First-principles data

Task: estimate the DFT-PBEsol result for Cu5AuAg2In6Sn2 in Fmm2 ((010) in-plane biaxial strain of +2.4%, no out-of-plane cell relaxation) (remark: doubtful).
Answer: electronic density of states near the Fermi level (within about 0.4 eV) 0.315 states/eV per atom and E_strained − E_unstrained 10.66 meV/atom

Q: What does PET-MAD-S 1.6 (machine-learned potential) give for BaSnCl4 in P4/mmm?
A: The E_f is -2.03 eV atom⁻¹.

Q: What does MACE-MPA-0 (machine-learned potential) give for In4AlP4As in I-4m2 (remark: without LO-TO splitting)?
A: The highest optical phonon frequency at Γ is 384 cm⁻¹.

Q: What does DFT (LDA) give for RuPd5 in C2/m?
A: The electronic density of states near the Fermi level (within about 0.2 eV) is 1.606 states/eV per atom.